Computed values

| Compound | Space group | System | Theory | Volume [Å³ per atom] |
|---|---|---|---|---|
| Sr2MgGe2O7 melilite | - | +1% uniaxial strain along [001] | DFT (PBEsol) | 14.8 |
| titanium monoaluminide | R-3m | - | DFT (PBE) | 16.8 |